formula & space group & case & theory & surface energy per unit area [J m-2] \\
\hline
tetragonal In2AlNAs2 & No. 119 & (100) face, 5.9 Å film & r²SCAN+D3(BJ) & 1.0 \\